## Al3Ti2W (Cmmm, No. 65)
r²SCAN results
formation energy per atom: -0.33 eV/atom

## Cd4MnRh2 (P4/mmm, No. 123)
SevenNet-l3i5 (machine-learned potential) results
formation energy per atom: 0.03 eV/atom

## Co4IrNi (P3m1, No. 156)
GGA-PBEsol results
formation energy per atom: 0.07 eV/atom

## AlCaCo2Y (Imm2, No. 44)
r²SCAN results
formation energy per atom: -0.08 eV/atom

## LuMgSn2 (P4/nmm)
r²SCAN results
formation energy per atom: -0.43 eV/atom

## B6MgTi2 (P6/mmm, No. 191)
TPSS results
formation energy per atom: -0.73 eV/atom

## AlFe2Si (P4/mmm, No. 123)
r²SCAN results
formation energy per atom: -0.27 eV/atom

## Br6Li2Sn (P-31m, No. 162)
MACE-MPA-0+D3(BJ) (machine-learned potential) results
formation energy per atom: -1.37 eV/atom

## ReS6Ta2 (Cm, No. 8)
rVV10 results
formation energy per atom: -1.05 eV/atom

## Ba4Cu2OS5 (C2/m, No. 12)
SOGGA results
remark: doubtful: it includes the strain energy of another functional's geometry
formation energy per atom: -1.52 eV/atom

## BaHfO8V2 (P-3m1, No. 164)
optPBE-vdW results
formation energy per atom: -3.12 eV/atom

## In3B5N5As3 (P3m1)
OFR2 results
remark: doubtful: it includes the strain energy of another functional's geometry
formation energy per atom: 0.36 eV/atom

## Li3MgCr2Pd18 (I4mm)
r²SCAN+rVV10 results
remark: not the ground state; doubtful: it includes the strain energy of another functional's geometry
formation energy per atom: -0.23 eV/atom

## Co5Cu4Ge2Sb (P3m1)
GGA-PBEsol results
formation energy per atom: 0.05 eV/atom

## Bi2LaY (P4/mmm, No. 123)
PET-OMat-S (machine-learned potential) results
formation energy per atom: -0.94 eV/atom

## HgIn4Bi4Te (R3m)
GGA-PBEsol results
formation energy per atom: 0.02 eV/atom

## La3Sn2Zn2 (Immm, No. 71)
vdW-DF results
remark: doubtful: it includes the strain energy of another functional's geometry
formation energy per atom: -0.58 eV/atom

## Mo3S4Te2 (P3m1, No. 156)
r²SCAN+rVV10 results
remark: doubtful: it includes the strain energy of another functional's geometry
formation energy per atom: -0.72 eV/atom

## Zn2SeTe (Pmmn)
OFR2 results
formation energy per atom: -0.33 eV/atom

## Ir2RuZr (P4/mmm, No. 123)
RPA@PBEsol results
remark: doubtful: it includes the strain energy of another functional's geometry
formation energy per atom: -0.59 eV/atom

## PbPd6Bi (P4/mmm)
HSE results
formation energy per atom: -0.45 eV/atom

## Mn2Pb2STe3 (C2/m, No. 12)
GGA-PBEsol results
remark: not the ground state
formation energy per atom: -0.12 eV/atom

## Ba2CdGa7 (P-4m2, No. 115)
PET-OMat-S (machine-learned potential) results
formation energy per atom: -0.41 eV/atom

## Al2N3P2Sb3 (Cm, No. 8)
optB88-vdW results
remark: doubtful: it includes the strain energy of another functional's geometry
formation energy per atom: -0.17 eV/atom